First-principles data

Ag_Zn in zinc monoxide (charge +1, spin 1, about Cs symmetry, nucleus: O with 4 Zn at 1.95 to 1.98 Å, 5.1 Å from the atom with the most spin, mean of 2 alike) was studied in PBEsol on HSE06 geometries, where its isotropic ¹⁷O hyperfine coupling a equals -0.90 MHz, its axial ¹⁷O hyperfine coupling b (A∥ = a + 2b) equals -1.89 MHz, its quadrupole coupling eQVzz/h of ¹⁷O equals -0.47 MHz and its net spin on the atom (in its Voronoi cell) equals 0.024 electrons.

P_O in quartz (silicon(IV) oxide) (P3221) (charge +1, spin 1, about C1 symmetry, nucleus: O with 2 Si at 1.60 to 1.63 Å, 3.02 Å from the atom with the most spin) was studied in DD-PBE0 on HSE06 geometries (remark: the ground state is unsure), where its isotropic ¹⁷O hyperfine coupling a equals -11.3 MHz, its axial ¹⁷O hyperfine coupling b (A∥ = a + 2b) equals -2.59 MHz, its quadrupole coupling eQVzz/h of ¹⁷O equals -5.01 MHz and its net spin on the atom (in its Voronoi cell) equals 0.035 electrons.

Within PBEsol on HSE06 geometries, B_Ge in quartz-type germanium oxide (charge 0, spin 1/2, about C1 symmetry, nucleus: O with 1 Ge at 1.78 Å, with the most spin) is found to have an isotropic ¹⁷O hyperfine coupling a of -19.8 MHz, an axial ¹⁷O hyperfine coupling b (A∥ = a + 2b) of -124 MHz, a quadrupole coupling eQVzz/h of ¹⁷O of -13.1 MHz and a net spin on the atom (in its Voronoi cell) of 0.865 electrons.

Within HSE06, Ta_i in monoclinic hafnium dioxide (P21/c) (charge -2, spin 1/2, about C1 symmetry, nucleus: O with 4 Hf at 2.15 to 2.27 Å and 1 Ta at 2.22 Å, 2.22 Å from the atom with the most spin) (remark: this charge is never the stable one) is found to have an isotropic ¹⁷O hyperfine coupling a of -6.21 MHz, an axial ¹⁷O hyperfine coupling b (A∥ = a + 2b) of -2.19 MHz, a net spin on the atom (in its Voronoi cell) of 0.036 electrons, a net s spin on the atom (in its PAW sphere) of 0.001 electrons and a net p spin on the atom (in its PAW sphere) of 0.004 electrons.

O_i in corundum (aluminium oxide) (charge +2, spin 1, about C1 symmetry, nucleus: O with 4 Al at 1.88 to 2.02 Å, 3.48 Å from the atom with the most spin) was studied in HSE06 (remark: a lower, rearranged state exists; the ground state is unsure), where its isotropic ¹⁷O hyperfine coupling a equals -3.18 MHz, its axial ¹⁷O hyperfine coupling b (A∥ = a + 2b) equals -2.22 MHz, its quadrupole coupling eQVzz/h of ¹⁷O equals 2.36 MHz, its field-gradient asymmetry η equals 0.56, its net spin on the atom (in its Voronoi cell) equals 0.024 electrons and its net s spin on the atom (in its PAW sphere) equals 0.001 electrons.

The Zn_In-v_In complex in cubic indium sesquioxide (charge -1, spin 1/2, on the In site with 6 O at a mean 2.18 Å and the In site with 6 O at a mean 2.19 Å, about C1 symmetry, nucleus: O with 1 O at 1.31 Å and 1 In at 2.35 Å, 1.31 Å from the atom with the most spin) was studied in DD-PBE0 on HSE06 geometries, where its isotropic ¹⁷O hyperfine coupling a equals -41.4 MHz, its axial ¹⁷O hyperfine coupling b (A∥ = a + 2b) equals -73.5 MHz, its quadrupole coupling eQVzz/h of ¹⁷O equals -13.8 MHz and its net spin on the atom (in its Voronoi cell) equals 0.416 electrons.

Within DD-PBE0 on HSE06 geometries, Cu on Hf's site in HfZrO4 (Pc) (polar orthorhombic phase, Hf and Zr in alternate (001) planes, charge +1, spin 2, about C1 symmetry, nucleus: O with 1 Cu at 1.94 Å and 2 Zr at 2.04 to 2.16 Å, 1.94 Å from the atom with the most spin) (remark: this charge is never the stable one; a lower, rearranged state exists) is found to have an isotropic ¹⁷O hyperfine coupling a of -13.9 MHz, an axial ¹⁷O hyperfine coupling b (A∥ = a + 2b) of -10.4 MHz, a quadrupole coupling eQVzz/h of ¹⁷O of -5.93 MHz and a net spin on the atom (in its Voronoi cell) of 0.254 electrons.

La_Zr in m-zirconium oxide (charge +2, spin 3/2, about C1 symmetry, nucleus: O with 3 Zr at 2.14 to 2.20 Å, 1 La at 2.38 Å and 1 O at 2.39 Å, 2.39 Å from the atom with the most spin) was studied in HSE06 (remark: a lower, rearranged state exists), where its isotropic ¹⁷O hyperfine coupling a equals -2.38 MHz, its axial ¹⁷O hyperfine coupling b (A∥ = a + 2b) equals -3.44 MHz, its net spin on the atom (in its Voronoi cell) equals 0.056 electrons, its net s spin on the atom (in its PAW sphere) equals 0.001 electrons and its net p spin on the atom (in its PAW sphere) equals 0.052 electrons.

Fe on Ti's site in anatase TiO2 (I41/amd) (charge 0, spin 2, about D2d symmetry, nucleus: O with 2 Ti at 1.91 to 1.95 Å and 1 Fe at 1.96 Å, 1.96 Å from the atom with the most spin, mean of 4 alike) was studied in PBEsol on HSE06 geometries, where its isotropic ¹⁷O hyperfine coupling a equals -13.1 MHz, its axial ¹⁷O hyperfine coupling b (A∥ = a + 2b) equals -1.18 MHz, its quadrupole coupling eQVzz/h of ¹⁷O equals -2.59 MHz and its net spin on the atom (in its Voronoi cell) equals 0.098 electrons.

V_O in beta-gallia (C2/m) (charge +1, spin 1/2, on the O site with 3 Ga at a mean 1.91 Å, about Cs symmetry, nucleus: O with 4 Ga at 1.92 to 2.09 Å, 4.23 Å from the atom with the most spin) was studied in HSE06 (remark: this charge is never the stable one), where its isotropic ¹⁷O hyperfine coupling a equals -24.1 MHz, its axial ¹⁷O hyperfine coupling b (A∥ = a + 2b) equals -2.46 MHz, its quadrupole coupling eQVzz/h of ¹⁷O equals -2.61 MHz, its field-gradient asymmetry η equals 0.82, its net spin on the atom (in its Voronoi cell) equals 0.019 electrons and its net s spin on the atom (in its PAW sphere) equals 0.003 electrons.

The v_Hf-H_i complex in zircon-type hafnium(IV) silicate (charge 0, spin 1/2, about C1 symmetry, nucleus: O with 1 Si at 1.61 Å and 2 Hf at 2.13 to 2.27 Å, 2.73 Å from the atom with the most spin) was studied in PBEsol on HSE06 geometries (remark: this charge is never the stable one), where its isotropic ¹⁷O hyperfine coupling a equals -0.58 MHz, its axial ¹⁷O hyperfine coupling b (A∥ = a + 2b) equals -6.74 MHz and its net spin on the atom (in its Voronoi cell) equals 0.040 electrons.

Within DD-PBE0 on HSE06 geometries, Al on Zn's site next to N on O's site in InGaZnO4 (P2/m) (Ga and Zn ordered in rows, charge +1, spin 1/2, on the O site with 2 Ga and 2 Zn at a mean 2.03 Å, about Cs symmetry, nucleus: O with 2 Ga at 1.92 Å, 1 Zn at 2.03 Å and 1 Al at 2.22 Å, 2.79 Å from the atom with the most spin) is found to have an isotropic ¹⁷O hyperfine coupling a of -15.5 MHz, an axial ¹⁷O hyperfine coupling b (A∥ = a + 2b) of -4.45 MHz, a quadrupole coupling eQVzz/h of ¹⁷O of 3.81 MHz and a net spin on the atom (in its Voronoi cell) of 0.024 electrons.